{"formula": "aqueous conversion of [ZrF4(H2O)4] (dodecahedral, singlet) to [ZrF4(H2O)2] (octahedral, singlet)", "case": "balanced by liquid water", "xc": "LC-ωPBE-D3(BJ)/SMD//B3LYP-D4 with no outer waters", "remark": "not checked against measurements", "change in standard Gibbs free energy at 25 °C [kJ/mol]": -39.7}
{"formula": "the asymmetric 54.0° grain boundary (-2 -11 8)/(-4 -1 2) (Σ63) in CsCl-type NiAl", "xc": "DFT (PBEsol)", "remark": "not checked against measurements; may depend on the cell's size", "GBE [J/m2]": 1.1}
{"formula": "α-cristobalite SiO2(101) slab with a surface F density of 4.9 atoms/nm²", "case": "O atom (bonded to O and Si of the surface) of adsorbed atomic O, coverage 0.61 per nm²", "xc": "HSE06 ΔSCF on r2SCAN+rVV10 geometries", "remark": "its lab check passed, but had no case like this; a bond of the surface opens; less sure, as electrons probably drifted into a level that the hole pulls down", "BE(O 1s) relative to E_vac of the surface prior to adsorption (single-line experimental calibration) [eV]": 540.31, "O 1s BE shift from the substrate signal [eV]": 1.34}
{"formula": "Ta2C", "sg": "P-3m1", "case": "H migration by the interstitial mechanism, at the highest saddle for diffusion within the (001) plane, H next to 3 Ta", "xc": "DFT (r2SCAN)", "closest H-Ta contact [Å]": 1.80, "distance from H to the nearest ideal Ta lattice site [Å]": 1.72, "H jump distance [Å]": 1.88}
{"formula": "amorphous HfO2 sandwiched between two Ru(0001) electrodes", "case": "model's only Hf atom bonded to five O and three Ru in the amorphous HfO2 in a stack", "xc": "PBEsol on r2SCAN geometries", "remark": "atoms' shifts narrowly missed their lab check; one small model of the interface; the stack has a lower, rebuilt form; the shift's zero is unsure by a few tenths of an eV; the frozen core made Hf's shifts 21% too large in test molecules", "initial-state Hf 4f binding-energy shift (relative to the mean line 3 to 5.5 Å from the metal in the amorphous HfO2) [eV]": 0.19}
{"formula": "gas-phase reaction TeH(vinyl) → TeH2 + C2H2", "xc": "r2SCAN-D4//PBE0-D3(BJ)", "remark": "not checked against measurements", "enthalpy of activation at 298 K (one step) [kJ/mol]": 237.0}
{"formula": "wurtzite GaN with La on 25% of the cation sites", "case": "stress-free, one quasi-random Ga36La12N48 cell", "xc": "DFT (r2SCAN)", "remark": "not checked against measurements", "longitudinal sound velocity v33^D [km/s]": 6.34}
{"formula": "cubic yttrium sesquioxide", "case": "defect pair of F on the O site and H at an interstitial site (F_O–H_i), in its lowest form at each charge", "xc": "DD-r2SCAN", "remark": "the pair may not be bound; not checked against measurements", "minimum eigenvalue of the elastic dipole tensor P(q = +2), electron chemical potential at the VBM (positive for a defect that expands the host) [eV]": 2.3, "elastic dipole P_mid (intermediate eigenvalue, positive for outward expansion of the crystal), charge +2, EF = VBM [eV]": 4.7, "largest elastic dipole eigenvalue at charge +2, Fermi energy at the valence-band maximum (positive if the lattice expands) [eV]": 6.2}
{"formula": "aluminium arsenide", "sg": "F-43m", "case": "in tension along [110], other stresses relaxed", "xc": "DFT (r2SCAN)", "stored elastic energy at 15% elongation [meV per atom]": 143.6, "stored elastic energy at 17.5% elongation [meV per atom]": 185.9, "stored elastic energy at 20% elongation [meV per atom]": 230.8, "stored elastic energy at 22.5% elongation [meV per atom]": 277.3, "stored elastic energy at 25% elongation [meV per atom]": 324.5, "stored elastic energy at 27.5% elongation [meV per atom]": 371.4}
{"formula": "InGaZnO4 in the amorphous state", "case": "O atom (bonded to 1 In and 2 Zn at 1.89 to 2.05 Å), defect-free, quenched sample 1", "xc": "r2SCAN with semicore states", "remark": "such values missed their lab check; a learned potential made the glass; the sign means little, as η is near 1", "¹⁷O quadrupole coupling constant (C_Q) [MHz]": -5.32}
{"formula": "amorphous HfO2 with 6.7 OH per nm²", "case": "reaction pyrrole → NC4H4* + H* (by N-H scission), 1.19 nm² cell", "xc": "r2SCAN+rVV10", "remark": "not checked against measurements; one patch of a glass that a learned potential made", "ΔE, separated reactants → adsorbed products, annealed surface [eV]": -0.69}
{"formula": "clean p(2×2)-reconstructed Si(100) surface with asymmetric (buckled) dimers after uptake of 10.2 Cl atoms/nm²", "case": "1.18 nm² cell", "xc": "rev-vdW-DF2//r2SCAN+rVV10", "remark": "a rebuilt layer, which a real surface needn't reach; r2SCAN+rVV10 missed its lab check on level shifts", "shift of the vacuum level from the unmodified surface, relative to the potential deep in the slab [eV]": 0.76}